DFT results

At the rev-vdW-DF2//r²SCAN+rVV10 level, the reaction [C5H14NSi]* + AlMe3 → Me* + [C5H14NSi]AlMe2* (AlMe3 = trimethylaluminium) at a full inhibitor layer of (dimethylamino)trimethylsilane (bound by SiMe3(NMe2) → SiC5H14N* + ½ H2; 1.9 per nm²) on bare Ru(0001) (1.57 nm² cell) (remark: not checked against measurements; other bonds change too) shows a reaction energy with the products still adsorbed, referenced to the separated reactants of -0.70 eV.

At the rev-vdW-DF2 level, the loss of one H atom from adsorbed SiHCl3 to the Mo(321) surface, leaving SiCl3* and H* (remark: not checked against measurements) shows a ΔE of reaction with adsorbates at infinite separation of -1.24 eV.